Simulation summary

tetragonal Y₃Ru₂Ge (space group P4/mmm, no. 123) by r2SCAN → DOS at the Fermi level 0.39 per eV per atom
tetragonal Mn₂Pd₉Te (space group P4/mmm, no. 123) by r2SCAN → magnetic moment 0.86 μB/atom
tetragonal Ta₄AlB (space group P4/mcc, no. 124) by r2SCAN → elastic tensor component C11 346 GPa, elastic tensor component C12 168 GPa, elastic tensor component C13 130 GPa, elastic tensor component C33 389 GPa, elastic tensor component C44 163 GPa, elastic tensor component C66 153 GPa
monoclinic FeSnF₆ (space group C2/m, no. 12) by r2SCAN+U → E_f -2.66 eV/atom
MnAu8Zn2 (space group C2/m) by r2SCAN → μ_Mn 4.32 μ_B
orthorhombic VCrRu (space group Amm2, no. 38) by r2SCAN → ρλ product along the least favorable axis 26.8 ×10⁻¹⁶ Ω m², current spin polarization -7 %
orthorhombic YAuAl₃ (space group Pnma, no. 62) by r2SCAN → E_f -0.55 eV/atom
monoclinic PtAgAu₃ (space group C2/c, no. 15) by r2SCAN → Pt 5d electron count per atom (filled states) 9.3, centre of gravity of the occupied Pt 5d states with respect to the Fermi energy -2.38 eV, Ag 4d electron count per atom (filled states) 9.8, centre of gravity of the occupied Ag 4d states with respect to the Fermi energy -4.48 eV, Au 5d electron count per atom (filled states) 9.7, centre of gravity of the occupied Au 5d states with respect to the Fermi energy -4.24 eV